DFT results

We ran r²SCAN on Ti4AlC3(10-10) surface [P63/mmc] and found that its surface energy is 2.15 J/m². When NiTh4N4 [P4/nmm] is calculated with r²SCAN, the bulk modulus is 171 GPa. We ran r²SCAN on Y2CrC2 [Pnma] and found that its volume is 16.1 Å³ per atom. When Ti2Mn3Fe [P63/mmc] is calculated with r²SCAN, the bulk modulus is 124 GPa.